1. GaInCdSe4 [I-4], Sn substitutional on Ga, 1 out of 5: r²SCANh (remark: doubtful) total magnetic moment per cell 1 Bohr magnetons
2. BiSbSeTe2, Pb substitutional on Bi in a sheet, 1 out of 4: LDA (remark: doubtful: the moment doesn't fit the electron count, so bands are partly filled on this k-mesh) total magnetic moment per cell 0.716 Bohr magnetons, largest on-site spin moment 0.053 Bohr magnetons
3. ordered W0.5Mo0.5Se2 [P-3m1], Sb substitutional on W, 1 out of 6: revTPSS (remark: doubtful) total magnetic moment per cell 0.063 Bohr magnetons, largest on-site spin moment 0.025 Bohr magnetons
4. hexagonal ZnS, Fe substitutional on Zn, with 25% iron: TPSS total magnetic moment per cell 4 Bohr magnetons, largest on-site spin moment 3.340 Bohr magnetons
5. ordered W0.5Mo0.5O3 [Amm2], vanadium substitutional on Mo, 1 out of 4: WC (remark: doubtful) total magnetic moment per cell 0.329 Bohr magnetons, largest on-site spin moment 0.036 Bohr magnetons
6. Y2Se2HI [Pmm2], As substitutional on Se (10-fold site), 1 out of 8: LDA (remark: doubtful) total magnetic moment per cell 0.000 Bohr magnetons, largest on-site spin moment 0.000 Bohr magnetons
7. CdZn2S2Se [Cm], P substituting for S (site 4 of 4), 8.33% P: PBE (remark: doubtful: the moment doesn't fit the electron count, so bands are partly filled on this k-mesh) total magnetic moment per cell 0.600 Bohr magnetons, largest on-site spin moment 0.113 Bohr magnetons
8. cubic WO3, neutral interstitial Cu atom, calculated in a cell of 32 atoms: PBEsol+U (remark: doubtful) total magnetic moment per cell 0.001 Bohr magnetons, largest on-site spin moment 0.000 Bohr magnetons